{"compound": "trigonal MgPd2Zn2", "space_group": "P-3m1, trigonal", "method": "HSE06", "calculated band gap [eV]": 0.00}
{"compound": "tetragonal PbHg10Ge4Te20", "space_group": "I-4, tetragonal", "method": "r2SCAN", "bulk modulus [GPa]": 28}
{"compound": "tetragonal NbIr8", "space_group": "I4/mmm, tetragonal", "method": "r2SCAN", "density [g/cm³]": 20.73, "energy above competing phases [meV/atom]": 53, "cohesive energy [eV/atom]": 7.30, "states at Fermi level [per eV per atom]": 0.76}
{"compound": "rhombohedral ThZnAsN", "space_group": "R-3m, rhombohedral", "method": "r2SCAN+rVV10", "bulk modulus [GPa]": 109}
{"compound": "orthorhombic K2ZrO2(O2)", "space_group": "Pbcn, orthorhombic", "method": "an optimally tuned hybrid with spin-orbit coupling", "calculated band gap [eV]": 7.60}
{"compound": "tetragonal SrNdGaO4", "space_group": "P4/nmm, tetragonal", "method": "r2SCAN", "volume [Å³ per atom]": 13.8}
{"compound": "monoclinic LiCdZn7GaSe8S2", "space_group": "P2/m, monoclinic", "method": "r2SCAN+rVV10", "density [g/cm³]": 4.95, "energy above competing phases [meV/atom]": 38, "cohesive energy [eV/atom]": 3.13}
{"compound": "AcCuBi2", "space_group": "I4/mmm", "system": "(103) surface", "method": "r2SCAN+rVV10", "surface energy [J/m²]": 0.87}
{"compound": "(001)-oriented tetragonal Fe15Co12Cu2Ga3 surface", "space_group": "P4/mmm, tetragonal", "system": "slab: large", "method": "r2SCAN", "adsorption energy of H by r2SCAN [eV]": -0.40, "adsorption energy of N by r2SCAN [eV]": -1.52, "adsorption energy of H less that of N by r2SCAN [eV]": 1.12}
{"compound": "orthorhombic Mn2GaB2", "space_group": "Cmmm, orthorhombic", "method": "r2SCAN", "formation energy [eV per atom]": -0.29}
{"compound": "monoclinic VB2O4", "space_group": "C2/c, monoclinic", "method": "HSE06", "formation energy [eV per atom]": -2.54}
{"compound": "Si2SeS3", "space_group": "I41/acd", "method": "r2SCAN", "shear modulus [GPa]": 11, "Young's modulus [GPa]": 27}